TiVC2 (titanium vanadium carbide) (space group R-3m, rhombohedral), temperature: 3200
functional: PET-MAD, by classical dynamics
average linear CTE (300–3200 K, MD with a universal MLIP): 9.5 10⁻⁶/K